DFT results

compound, symmetry, system, method, remark, ²⁹Si HFC Axx (principal value of smallest magnitude) [MHz], middle principal silicon-29 HFC value by magnitude [MHz], ²⁹Si HF tensor principal value Aii (largest in magnitude) [MHz]
diamond cubic Si, Fd-3m, "S on Si's site next to a vacancy of Si, charge +1, spin 1/2, about Cs symmetry, nucleus: Si with 4 Si at 2.35 to 2.36 Å, 3.83 Å from the atom with the most spin, mean of 2 alike", HSE06 hybrid DFT, the isotropic part lacks core polarization, -22.3, -23.2, -37.3